When EuBe₃Al₂O₇ (R3m, No. 160) is calculated with DFT (r2SCAN), the volume is 8.9 Å³ per atom. When CuMnTeO6 (C2) (element: Li) is calculated with r²SCAN+U, the mean binding energy of Li in the voids is 3.55 eV per atom, the mean voltage on filling with Li is 3.55 V, the swelling on filling with Li is 11.2 %, the Li atoms taken up per formula unit is 1 and the energy above rivals once filled with Li is 35 meV per atom. When Na₂FeO₃ (C2/m, No. 12) is calculated with r²SCAN+U, the density is 3.84 g/cm³ and the energy above competing phases is -1 meV/atom. When KNi₂Sb₂ (C2/m, No. 12) is calculated with DFT (r2SCAN), the magnetic moment is 0.00 μB per atom. When Sr₂Ge₅S₁₂ (P1, No. 1) is calculated with DFT (r2SCAN), the formation energy is -0.78 eV per atom. When KSr₂ClF₄ (P4mm, No. 99) is calculated with DFT (r2SCAN), the formation energy is -3.63 eV per atom. When NaMgI₃ (C2/m, No. 12) is calculated with DFT (r2SCAN), the density is 3.99 g/cm³, the energy above competing phases is 39 meV/atom and the cohesive energy is 2.60 eV/atom. We ran DFT (r2SCAN) on Zr₆Co₂₃ (Fm3̄m, No. 225) and found that its largest atomic moment is 2.15 μB, its magnetisation is 1.02 T, its size of the spin polarisation at Fermi level is 23 % and its lead of parallel spins over the best other order is 54 meV per magnetic atom. We ran DFT (r2SCAN) on MgNi3GeSe2 (R-3m) and found that its volume is 15.9 Å³ per atom. We ran DFT-PBE on MgIn3 (I4/mmm) and found that its volume is 25.4 Å³ per atom. We ran hybrid DFT (HSE06) on Na2ZnH4 (Fddd) and found that its calculated band gap is 4.81 eV. We ran DFT (r2SCAN) on TiVO₃N (C2/m, No. 12) and found that its calculated band gap is 1.50 eV. We ran r²SCAN+rVV10 on wolframite-type MnMoO4 (P2/c) and found that its largest atomic moment is 3.93 μB. We ran DFT (r2SCAN) on URuAl (P-62m) and found that its formation energy is -0.47 eV per atom. When KTlGe₂I₆ (Fm3̄m, No. 225) is calculated with DFT (r2SCAN), the formation energy is -0.61 eV per atom. When CsAu₂Te (R3̄m, No. 166) is calculated with r²SCAN+rVV10, the magnetic moment is 0.00 μB per atom. When Fe2CoGe (F-43m) is calculated with DFT-PBE, the volume is 11.7 Å³ per atom. When La₃O₂NBr₂ (P3m1, No. 156) is calculated with r²SCAN+rVV10, the density is 5.72 g/cm³, the energy above competing phases is 122 meV/atom and the cohesive energy is 6.04 eV/atom. When K3As7 (P-1) is calculated with DFT (r2SCAN), the electronic permittivity by r2SCAN is 5.32. We ran DFT-PBE on PrCo₅P₃ (Cmcm, No. 63) and found that its volume is 13.1 Å³ per atom. When lutetium scandate (R3̄, No. 148) is calculated with DFT (r2SCAN), the magnetic moment is 0.00 μB per atom. When NaLi₂Sb (Fm3̄m, No. 225) is calculated with a fit to the RPA's screening (on r²SCAN's bands), the inverse range of the screening is 1.08 Å⁻¹. When LiDyO₂ (Pnma, No. 62) is calculated with hybrid DFT (HSE06) (remark: 4f levels left out), the calculated least direct gap is 6.32 eV. When Li₂GeVO₅ (P4/nmm, No. 129) is calculated with r²SCAN+rVV10, the largest atomic moment is 0.70 μB, the magnetisation is 0.00 T and the lead of parallel spins over the best other order is -1 meV per magnetic atom.